Crystal; Symmetry; System; Method; Remark; Result
aqueous [Bi(C3H4N2)2(H2O)6]³⁺; -; "distorted dodecahedral, singlet, ligand bound by 2 ring N, protonated at ring N ×2; ligand, in any protonation state: pyrazole"; B3LYP-D4/C-PCM with no outer waters; -; "shortest bond length from Bi to the ligand's ring N 2.394 Å; longest bond length from Bi to the ligand's ring N 2.400 Å; shortest Bi–OH2 bond length 2.499 Å; longest Bi–OH2 bond length 2.687 Å"
monoclinic HfO2; -; Zr at the Hf position adjacent to Sn at the Hf position, charge -1, spin 1/2, about C1 symmetry, nucleus: O with 2 Hf at 2.01 to 2.10 Å and 1 Sn at 2.07 Å, 2.07 Å from the atom with the most spin; HSE06 hybrid DFT; this charge is never the stable one; "¹⁷O A_iso -64.0 MHz; electron–nuclear dipolar coupling constant T for ¹⁷O (A∥ = A_iso + 2T) -9.51 MHz; nuclear quadrupole coupling constant of ¹⁷O -2.07 MHz; electric field gradient asymmetry parameter 0.55; site spin magnetisation (Voronoi-cell integration) 0.061 electrons; s-orbital spin population in the atom's PAW sphere 0.007 electrons"
bare wurtzite ZnO(10-10); -; ordered monolayer of the thiol C6H5F9S (R-SH → RS* + H*, R = 1H,1H,2H,2H-perfluorohexyl, H* on a surface anion), 2.39 molecules per nm², 2 per cell; BEEF-vdW on rev-vdW-DF2 geometries; not checked against measurements; average reaction energy per adsorbate (uncoated surface and gas as reference, negative = favourable) -2.23 eV
alpha-quartz GeO2; P3121, trigonal; N at the O position, net magnetization 1 μB (q = +2), 2 μB (q = +1), metastable geometry for q = +1; r2SCAN meta-GGA; "it has rearranged away from the named sites; the same atoms are lower as another defect; this method missed its lab check"; "(+1/+2) level relative to the valence band maximum 1.73 eV; (+1/+2) level's depth below the conduction band minimum 2.49 eV"
a-InGaZnO (In:Ga:Zn = 2:3:1); -; "O atom (bonded to 3 In and 1 Ga; 3.52 Å from the defect) at an O vacancy holding one H (charge -1; as H on metal; the missing O was bonded to 1 In and 2 Ga; nearest metals In at 1.8 Å, Ga at 1.8 Å, Ga at 2.4 Å, Zn at 2.8 Å and In at 2.9 Å)"; LAK on r2SCAN geometries; "such values missed their lab check; a learned potential made the glass; metals trap two of the electrons, and in HSE06 such forms are almost never as stable as charge +1"; C_Q (e²qQ/h) of ¹⁷O 2.59 MHz
α-Al2O3; R-3c; Hf on Al's site next to a vacancy of O, in its lowest form at each charge; r2SCAN meta-GGA; not checked against measurements; "(0/+1) level relative to the valence band maximum 4.62 eV; pressure dependence of the (+1/0) level above EV, d(ET − EV)/dP 7 meV/GPa; pressure coefficient of the (+1/0) transition level relative to the conduction band, as depth below the CBM 43 meV/GPa"
a Si vacancy with added 2 H near the interface of HfO2 on Si(001); -; 3.1 Å into the Si from interface 1, the upper (001) face of Si against HfO2; TASK; "one site in one model; the same calculation in HSE06 missed its lab check"; (0/-1) charge transition level above the Si VBM 0.99 eV
the aqueous cleavage of the Si-C bond of SiF3-CH2F (a cluster model of a low-k film, as made or after a plasma) by acid hydrolysis with H3O⁺; -; 3 further explicit waters, etchant at 1 mol/L, associative path; ωB97M-V/SMD//B3LYP-D4; "this method missed its lab check; probably too high, as the hydronium must stay beside the bond"; "ΔGRC relative to isolated reactants (T = 25 °C) 35.3 kJ mol⁻¹; ΔG of the first intermediate (adduct) vs. separated reactants at 25 °C 42.2 kJ mol⁻¹; ΔG‡ of TS2 (2 H transfers) measured from the separated reactants at 25 °C 52.3 kJ mol⁻¹; ΔG(IM2) relative to isolated reactants (adduct, T = 25 °C) 50.4 kJ mol⁻¹; Gibbs energy of the third transition state relative to the separated reactants (Si-O forms, Si-C breaks and H transfer, 25 °C) 169.9 kJ/mol; Gibbs free energy of the product complex relative to the separated reactants at 25 °C -67.3 kJ mol⁻¹"
cubic RuSi; Pm-3m, cubic; Ar(i) diffusion, Ar replacing Si at rest, the Si atom kicked out, gas reference Ar at 1 bar, dilute, no compounds formed; r2SCAN + harmonic transition-state theory; "not checked against measurements; the small cell strains the interstitial, raising its energy; the small cell strains the saddle, raising its energy"; "log₁₀[Φ/(atoms m⁻¹ s⁻¹)] at 100 °C -188.9; log₁₀[Φ/(atoms m⁻¹ s⁻¹)] at 400 °C -98.0; log₁₀[Φ/(atoms m⁻¹ s⁻¹)] at 800 °C -55.7"
a-Al2O3-coated a-InGaZnO4; -; "Ga atom (bonded to 3 O at 1.80 to 1.94 Å and 1 N at 1.85 Å; bonded to the added N; 0.7 Å into the amorphous InGaZnO4 from the interface) at an O vacancy with 2 N in place of 2 O beside it (charge +2; 0.8 Å into the amorphous InGaZnO4 from the interface) in a stack"; HSE06 ΔSCF; "atoms' shifts narrowly missed their lab check; one small model of the interface; includes a wider rearrangement of the stack"; gallium 2p binding energy minus its average over the interior of the amorphous InGaZnO4 lacking the defect 0.00 eV
zincblende CdTe; -; tellurium–cadmium divacancy, charge 0, atom: Cd with 4 Te at 2.79 to 2.87 Å, 4.5 Å from the defect; r2SCAN meta-GGA; -; "Cd Bader charge q (ground state) 0.59 e; defect-induced change in the Bader charge on cadmium -0.01 e"
the aqueous conversion of [Y(C2H4NO2)2(H2O)4]⁺ (dodecahedral, singlet, ligand bound by 2 amine N and 2 carboxyl O) to [Y(C2H4NO2)2(H2O)5]⁺ (capped square antiprismatic, singlet, ligand bound by 2 amine N and 2 carboxyl O); -; "balanced by liquid water; ligand, in any protonation state: glycinate"; PBE0-D3(BJ)/SMD//B3LYP-D4 with no outer waters; not checked against measurements; ΔG⦵ at 25 °C 25.6 kJ mol⁻¹
N on O's site in amorphous Ga-Zn oxide (Ga:Zn = 5:1); -; mean over sites; HSE06 (relaxed in HSE06); "a learned potential made the glass; not checked against measurements, and a related check on crystals missed; the RPA puts such levels lower in energy"; (-1/+1) level's depth below the conduction band minimum 1.58 eV
Re_Hf-doped HfS2 (P-3m1) at 2.08% site fraction, 3.1×10²⁰ Re/cm³; -; layered bulk crystal, periodic neutral dopants, pristine r2SCAN+rVV10 cell, no SOC; TASK on r2SCAN+rVV10 geometries; not checked against measurements; "net magnetic moment per dopant 3 μ_B; spin magnetic moment at the Re site 2.41 μ_B; magnetic moment on the atoms neighboring Re 0.10 μ_B"
2H-AlN; -; Zr at the Al position adjacent to C at the N position, charge +1, spin 1/2, about C3v symmetry, nucleus: Zr with 3 N at 2.04 Å and 1 C at 2.10 Å, part of the defect, 2.1 Å from the atom with the most spin; HSE06 hybrid DFT; "the isotropic part is numerically unsure by about 3 MHz; the isotropic part lacks core polarization"; ⁹¹Zr Fermi contact term A_iso -319 MHz
orthorhombic Mo2C; Pbcn, orthorhombic; La at the Mo position; optB86b-vdW on r2SCAN geometries; not checked against measurements; solution energy of La relative to bulk La and bulk Mo 3.08 eV
amorphous phase of Si2N2O; -; reaction Si-O + CH3OH → Si-OCH3 + H-O of one molecule with one Si-O bond, in the reaction product, for a 1.61 Å bond chosen as representative, where the Si under attack was bound to 3 O and 1 N and the departing O to 2 Si at 114° to the bond; r2SCAN+rVV10; "a learned potential made the glass; the attacked bond doesn't fully break"; "d(Si–O) between the attacked and leaving atoms 1.76 Å; distance of the molecule's oxygen atom from the attacked silicon atom 1.69 Å; distance between the attacking molecule's oxygen and the transferring hydrogen 3.39 Å; distance between the leaving-group oxygen and the transferring hydrogen 1.03 Å"
3C-GaP; -; Pt at the Ga position, total magnetic moment 1 μB for q = 0 and 0 μB for q = -1; r2SCAN + one-dimensional multiphonon theory with HSE06 coupling; "the spin is unsure; a lower electronic state was found; from an extrapolated curve; other routes probably dominate; such values missed their lab check badly, and real capture can be far faster"; hole capture cross section by direct multiphonon emission at room temperature for the defect in charge state -1 1e-18 cm²
short-circuited ZrN(111)/ZrO2(001)/ZrN(111) capacitor with a polar Pca2_1 film and N-terminated electrodes; -; 8 cation planes thick, rock-salt ZrN strained to fit the film, single domain, polarization counted from cubic fluorite, at the interface that the polarization points away from; r2SCAN+rVV10; "not checked against measurements; the electrode is strained by up to 6.2%; an electrode reconstructed; an interface reacted; the film reconstructed here"; "number of contacts per unit area between film O and electrode Zr atoms 11.3 per nm²; closest O(film)···Zr(electrode) contact 1.94 Å; mean contact distance d(O_film–Zr_electrode) 2.14 Å; number of contacts per unit area between film Zr and electrode N atoms 5.0 per nm²; closest Zr(film)···N(electrode) contact 2.11 Å; mean contact distance d(Zr_film–N_electrode) 2.19 Å"
Mo; Im-3m; W-F pair (W on Mo's site and F off-centre on a vacant Mo site), 108-site supercell, 4.17 Å apart, on lattice sites 3.15 Å apart, sharing no host neighbours, F beside 5 Mo; PBEsol on rescaled r2SCAN geometries; "the same calculation in r2SCAN missed its lab check on indium's pairs in Cu and Ag; may include binding to the vacancy beside F"; pair binding energy (positive when binding is favorable) 0.008 eV
tetragonal Ta4N3; I4/mmm, tetragonal; H(i) diffusion, without tunneling correction, fastest direction, parallel to the (001) plane; RPBE + harmonic transition-state theory on rescaled r2SCAN geometries and vibrations; not checked against measurements; "log10 diffusivity (m²/s, T = 100 °C) -44.2; log10 diffusivity (m²/s, T = 400 °C) -26.9; log10 diffusivity (m²/s, T = 800 °C) -18.9; effective activation energy of diffusivity, −kB d(ln D)/d(1/T), at 400 °C 2.86 eV; log₁₀ of the diffusivity prefactor in m²/s at 400 °C -5.5"
indium zinc oxide (amorphous, 1 In per 2 Zn); -; "O atom (bonded to 1 In and 3 Zn; 3.31 Å from the defect) at an O vacancy with one H 2.9 Å away (charge -1; as H on metal; the missing O was bonded to 1 In and 3 Zn; the metals nearest to the vacant site are Zn at 1.5 Å, Zn at 1.6 Å, Zn at 1.9 Å, In at 2.7 Å and In at 2.9 Å)"; r2SCAN meta-GGA; "such values missed their lab check; a learned potential made the glass; metals trap two of the electrons, and in HSE06 such forms are almost never as stable as charge +1"; "C_Q (e²qQ/h) of ¹⁷O -1.75 MHz; quadrupolar asymmetry parameter ηQ 0.36"
water-solvated [Ag(C3H3O4)(H2O)2] complex; -; "distorted T-shaped, singlet, ligand bound by 1 carboxyl O, protonated at carboxyl O; ligand, in any protonation state: malonate"; ωB97M-V/SMD//B3LYP-D4 with no outer waters; -; "WBI(Ag–O_carboxyl) 0.20; lowest Ag–OH2 Wiberg bond index 0.07; maximum Ag–OH₂ Wiberg bond index 0.14"
monoclinic InGaZnO4; P2/m, monoclinic; W at the Ga position, Ga and Zn ordered in rows, charge +1, spin 1, about Cs symmetry, nucleus: O with 1 W at 2.03 Å and 3 In at 2.21 to 2.26 Å, 2.03 Å from the atom with the most spin; r2SCAN on HSE06 geometries; in a test radical the isotropic part was over 25% off the all-electron value; "¹⁷O A_iso -6.03 MHz; electron–nuclear dipolar coupling constant T for ¹⁷O (A∥ = A_iso + 2T) 2.58 MHz"